First-principles data

With DFT (r2SCAN), we obtain for a Zn atom (neighbours O at 1.87, 1.90, 2.02 and 2.23 Å; nearest metal Zn at 2.86 Å; 2.55 Å from the defect) at an O vacancy (charge +2; the missing O was bonded to 1 In and 3 Zn; nearest metals Zn at 1.8 Å, In at 2.5 Å, Zn at 2.5 Å, Zn at 2.6 Å and In at 3.3 Å) in a-In-Zn-O (cation ratio In:Zn = 1:2) (remark: not checked against measurements; a learned potential made the glass; includes a lasting rearrangement of the glass; without the cell's charged background, about 0.2 eV higher per unit of positive charge; with the core hole its sign may differ) an initial-state Zn 1s binding-energy shift (relative to its element's mean in the defect-free film) of 0.55 eV and an initial-state Zn 1s binding-energy shift (relative to the same atom without the defect) of 0.66 eV.
Calculations on a Zn atom (bonded to 4 O; to 3 O without the defect; 2.45 Å from the defect) at interstitial H (charge -1; as a hydroxyl; nearest metals Zn at 2.4 Å, Zn at 2.5 Å, Zn at 2.6 Å, Zn at 2.6 Å and Ga at 3.2 Å) in a-Ga-Zn-O (cation ratio Ga:Zn = 1:2) with DFT (r2SCAN) (remark: not checked against measurements; a learned potential made the glass; metals trap two of the electrons, and in HSE06 such forms are almost never as stable as charge +1; includes a lasting rearrangement of the glass; without the cell's charged background, about 0.2 eV higher per unit of positive charge; with the core hole its sign may differ) yield an initial-state Zn 1s binding-energy shift (relative to its element's mean in the defect-free film) of 0.31 eV and an initial-state Zn 1s binding-energy shift (relative to the same atom without the defect) of -0.11 eV.
Calculations on a Zn atom (bonded to 4 O; 2.40 Å from the defect) at interstitial H (charge -1; as a hydroxyl; nearest metals Zn at 2.4 Å, Zn at 2.5 Å, Zn at 2.5 Å, Ga at 2.5 Å and Zn at 2.9 Å) in amorphous oxide with a metal composition of In:Ga:Zn = 1:1:2 with DFT (r2SCAN) (remark: not checked against measurements; a learned potential made the glass; it may ionize in a larger cell; metals trap two of the electrons, and in HSE06 such forms are almost never as stable as charge +1; without the cell's charged background, about 0.2 eV higher per unit of positive charge; with the core hole its sign may differ) yield an initial-state Zn 1s binding-energy shift (relative to its element's mean in the defect-free film) of 0.22 eV and an initial-state Zn 1s binding-energy shift (relative to the same atom without the defect) of 0.20 eV.
With DFT (r2SCAN), we obtain for a Zn atom (neighbours O at 1.92, 1.94 and 2.14 Å; H at 1.62 Å; nearest metal Zn at 2.66 Å; 1.62 Å from the defect) at interstitial H (charge -1; as H on metal; nearest metals Zn at 1.6 Å, Zn at 1.9 Å, Zn at 2.1 Å, Zn at 3.0 Å and Zn at 3.1 Å) in a-In-Zn-O (cation ratio In:Zn = 1:5) (remark: not checked against measurements; a learned potential made the glass; usually not the lowest form at this charge; without the cell's charged background, about 0.2 eV higher per unit of positive charge; with the core hole its sign may differ) an initial-state Zn 1s binding-energy shift (relative to its element's mean in the defect-free film) of 0.56 eV and an initial-state Zn 1s binding-energy shift (relative to the same atom without the defect) of -0.01 eV.
Calculations on a Zn atom (bonded to 4 O; to 3 O without the defect; 2.40 Å from the defect) at interstitial H (charge -1; as a hydroxyl; nearest metals Zn at 2.3 Å, Zn at 2.4 Å, Zn at 2.4 Å, In at 2.7 Å and Zn at 2.8 Å) in a-In-Zn-O (cation ratio In:Zn = 1:3) with DFT (r2SCAN) (remark: not checked against measurements; a learned potential made the glass; it may ionize in a larger cell; metals trap two of the electrons, and in HSE06 such forms are almost never as stable as charge +1; includes a lasting rearrangement of the glass; without the cell's charged background, about 0.2 eV higher per unit of positive charge; with the core hole its sign may differ) yield an initial-state Zn 1s binding-energy shift (relative to its element's mean in the defect-free film) of 0.05 eV and an initial-state Zn 1s binding-energy shift (relative to the same atom without the defect) of -0.77 eV.
With DFT (r2SCAN), we obtain for a Zn atom (bonded to 4 O; 3.49 Å from the defect) at an O vacancy holding one H (charge +1; as H on metal; the missing O was bonded to 2 Ga and 1 Zn; nearest metals Ga at 1.7 Å, Zn at 2.0 Å, Ga at 2.5 Å, Ga at 2.8 Å and Ga at 3.2 Å) in a-Ga-Zn-O (cation ratio Ga:Zn = 5:1) (remark: not checked against measurements; a learned potential made the glass; without the cell's charged background, about 0.2 eV higher per unit of positive charge; with the core hole its sign may differ) an initial-state Zn 1s binding-energy shift (relative to its element's mean in the defect-free film) of 0.54 eV and an initial-state Zn 1s binding-energy shift (relative to the same atom without the defect) of -0.16 eV.
With DFT (r2SCAN), we obtain for a Zn atom (bonded to 4 O; 3.24 Å from the defect) at interstitial H (charge -1; as a hydroxyl; nearest metals Zn at 2.3 Å, Zn at 2.4 Å, Zn at 2.6 Å, Ga at 2.6 Å and Zn at 2.6 Å) in amorphous Ga-Zn oxide (Ga:Zn = 1:5) (remark: not checked against measurements; a learned potential made the glass; metals trap two of the electrons, and in HSE06 such forms are almost never as stable as charge +1; includes a lasting rearrangement of the glass; without the cell's charged background, about 0.2 eV higher per unit of positive charge; with the core hole its sign may differ) an initial-state Zn 1s binding-energy shift (relative to its element's mean in the defect-free film) of -0.09 eV and an initial-state Zn 1s binding-energy shift (relative to the same atom without the defect) of 0.42 eV.
Calculations on a Zn atom (neighbours O at 1.90, 1.92, 1.99 and 2.08 Å; nearest metal Zn at 2.83 Å) in amorphous oxide with a metal composition of In:Ga:Zn = 1:3:6 (defect-free, quenched sample 5) with DFT (r2SCAN) (remark: not checked against measurements; a learned potential made the glass) yield an initial-state Zn 1s binding-energy shift (relative to its element's mean in the defect-free film) of -0.05 eV.